DFT results

Within TASK, Ti2Hf3Se8Te2 (space group No. 8) is found to have a density of states within about 0.4 eV of the Fermi level of 0.226 states/eV per atom.

Within r²SCAN, rock-salt ScS (space group No. 225) is found to have a density of states within about 0.4 eV of the Fermi level of 0.525 states/eV per atom.

Within OFR2, Sb substituting for Nb (3-fold site) in Nb2W2S7Te (space group P3m1) (16.7% Sb) is found to have a density of states within about 0.4 eV of the Fermi level of 0.343 states/eV per atom.

A Pd_Cu center in Al2Cu2AgPt3 (space group No. 47) (1 in 8) was studied in SOGGA, where its density of states within about 0.4 eV of the Fermi level equals 0.232 states/eV per atom.

Within PBEsol, In6Cu7 (space group No. 166) is found to have a density of states within about 0.4 eV of the Fermi level of 0.302 states/eV per atom.

Within LDA, a Nb_Sc center in L21 InNi2Sc (25% Nb) is found to have a density of states within about 0.4 eV of the Fermi level of 0.660 states/eV per atom.

Within r²SCAN, Mo4GaSe8 (space group F-43m) is found to have a density of states within about 0.4 eV of the Fermi level of 0.463 states/eV per atom, a spin polarisation near the Fermi level of -29.94 % and a largest spin moment on one atom of 0.212 μB.

A neutral V_Pt center (5-fold site) in InPt3Sr2Ge4 (space group No. 115) (30-atom cell) was studied in r²SCAN, where its density of states within about 0.4 eV of the Fermi level equals 0.394 states/eV per atom.